Crystal	Space group	System	Functional	Remark	Isotropic part of the ⁸⁹Y hyperfine tensor [MHz]	Anisotropic ⁸⁹Y hyperfine parameter b (A∥ = a + 2b) [MHz]
cubic Y2O3	Ia-3	F–Zr complex (FO–ZrY), charge +1, spin 1/2, on the Y site with 6 O at a mean 2.28 Å, about C1 symmetry, nucleus: Y with 6 O at 2.25 to 2.34 Å, 3.48 Å from the atom with the most spin	HSE06	hardly checked against measurements for such a metal; the isotropic part lacks core polarization	-7.36	-0.31